Simulation summary

When the gas-phase oxidative addition Pt(CH3)2(cod) + Cl2 → Pt(CH3)2(cod)Cl2 (cod: 1,5-cyclooctadiene) is calculated with ωB97X-D3(BJ) (remark: a species has a lower, rearranged form; a species has a lower isomer), the length of the broken Cl–Cl bond at the product geometry is 3.24 Å, the Mayer bond index of the former Cl–Cl bond in the product is 0.00, the product Pt-Cl bond length, shorter new bond is 2.31 Å, the MBO(Pt-Cl), shorter new bond, product is 0.86, the product Pt-Cl bond length, longer new bond is 2.44 Å and the Mayer bond index of the longer new Pt–Cl bond in the product is 0.67.
We ran ωB97X-D3(BJ) on the gas-phase oxidative addition Ru(PhEt) + Cl2 → Ru(PhEt)Cl2 (PhEt: ethylbenzene) and found that its length of the broken Cl–Cl bond at the product geometry is 3.25 Å, its Mayer bond index of the former Cl–Cl bond in the product is 0.00, its product Ru-Cl bond length, shorter new bond is 2.28 Å, its MBO(Ru-Cl), shorter new bond, product is 0.90, its product Ru-Cl bond length, longer new bond is 2.29 Å and its Mayer bond index of the longer new Ru–Cl bond in the product is 0.88.